Computed values

At the vdW-DF3-opt2 level, orthorhombic Ge2As2O (No. 36) shows a CBM effective mass of 0.26 m_e.
According to HSE06+D3(BJ), Bi2S2Se (R-3m) (+0.8% uniaxial strain along [1-100]) (remark: without LO-TO splitting) has a top zone-centre optical mode of 272 cm-1.
At the r2SCAN+rVV10 level, monoclinic PtSBr2 (No. 11) shows a lattice parameter along the a axis of 7.580 Å, a lattice constant b of 3.493 Å, a lattice constant c of 7.623 Å, a volumetric mass density of 6.477 g/cm^3, an average nearest-neighbor distance of 2.335 Å and a β angle of the conventional unit cell of 100.6 deg.
At the PBEsol level, rhombohedral K2InBiI6 (No. 148) (remark: doubtful) shows a static k value of 17.1.